Computed values

* Cs3As in P63cm: MACE-MPA-0 (machine-learned potential) formation energy per atom -0.25 eV per atom
* FrK2NbO4 in I-42m: GGA-PBEsol formation energy per atom -2.20 eV per atom